Calculated properties

crystal & system & theory & remark & energy relative to the mean of the two neighbouring charge states (positive if this form is never stable) [eV] \\
\hline
amorphous InGaZnO4 of low density (5.24 g/cm³) & O vacancy (charge +1; the missing O was bonded to 2 In and 1 Ga; nearest metals In at 1.9 Å, In at 2.0 Å, Ga at 2.1 Å, Ga at 2.9 Å and In at 3.5 Å) & hybrid DFT (HSE06) & not checked against measurements; a learned potential made the glass & 0.63 \\